- Cs2FCl (P4/mbm): HSE06@PBE theoretical minimum direct band gap 6.267 eV
- IrSe2 (P-3m1), -1.2% biaxial strain in the (0001) plane: PBE+D3(BJ) εzz (z normal to the (0001) plane) 0.986 %
- Sn2PbBaO6 (P4/mmm), +0.5% uniaxial strain along [100]: GGA-PBEsol cell volume per atom 14 Å3/atom
- AlGaO3 (R-3): GGA-PBE cell volume per atom 9 Å3/atom